{"formula": "InGaN2", "sg": "Pmc21", "xc": "r2SCAN+rVV10", "density [g/cm3]": 6.66, "formation energy with respect to competing phases [meV per atom]": 31, "atomisation energy per atom [eV per atom]": 4.22}
{"formula": "YPd3Ag2Hg", "sg": "Cmmm", "xc": "r²SCAN", "density [g/cm3]": 11.04, "atomisation energy per atom [eV per atom]": 3.70, "electronic DOS g(EF) [per eV per atom]": 0.193}
{"formula": "RhZr7Sn15WO48", "sg": "P1", "xc": "r²SCAN", "density [g/cm3]": 6.53, "atomisation energy per atom [eV per atom]": 5.58}
{"formula": "Ba₆Au₂Sc₂HfO₁₀", "sg": "I4/mmm, #139", "xc": "r²SCAN", "density [g/cm3]": 6.79, "atomisation energy per atom [eV per atom]": 5.84}
{"formula": "cobalt gallium germanide Co₄Ga₃Ge", "sg": "Im3̄m, #229", "xc": "r²SCAN", "density [g/cm3]": 9.17, "formation energy with respect to competing phases [meV per atom]": 45, "atomisation energy per atom [eV per atom]": 4.04, "electronic DOS g(EF) [per eV per atom]": 0.25}
{"formula": "beryllium scandium nitride Be₃ScN₃", "sg": "P6₃/mmc, #194", "xc": "r²SCAN", "density [g/cm3]": 3.32, "formation energy with respect to competing phases [meV per atom]": 81, "atomisation energy per atom [eV per atom]": 5.65}
{"formula": "L10 FePt", "xc": "r²SCAN", "density [g/cm3]": 14.98, "formation energy with respect to competing phases [meV per atom]": -49, "atomisation energy per atom [eV per atom]": 5.51, "electronic DOS g(EF) [per eV per atom]": 0.62, "measured": "FePt (tetraferroplatinum, tetragonal, P4/mmm): density = 15.16 g/cm³"}
{"formula": "Mg₇Be₈PbSn₁₆P₃₂", "sg": "P4̄, #81", "xc": "r2SCANh", "density [g/cm3]": 3.86}
{"formula": "TaCoB2", "sg": "Pnma", "xc": "r²SCAN", "density [g/cm3]": 11.56, "formation energy with respect to competing phases [meV per atom]": 18, "atomisation energy per atom [eV per atom]": 6.88, "electronic DOS g(EF) [per eV per atom]": 0.33}
{"formula": "titanium iridium carbide Ti₇Ir₂C₆", "sg": "P3̄m1, #164", "xc": "r²SCAN", "density [g/cm3]": 7.85, "formation energy with respect to competing phases [meV per atom]": 101, "atomisation energy per atom [eV per atom]": 7.04, "electronic DOS g(EF) [per eV per atom]": 0.19}
{"formula": "lead tin selenide PbSnSe₂", "sg": "Cm, #8", "xc": "vdW-DF3-opt2", "density [g/cm3]": 7.24, "formation energy with respect to competing phases [meV per atom]": 22}
{"formula": "CaSiF6", "sg": "P-31c", "xc": "r²SCAN", "density [g/cm3]": 2.93, "formation energy with respect to competing phases [meV per atom]": -61, "atomisation energy per atom [eV per atom]": 5.27, "measured": "CaSiF6 (phase not stated): density = 2.66 g/cm³ (291 K)"}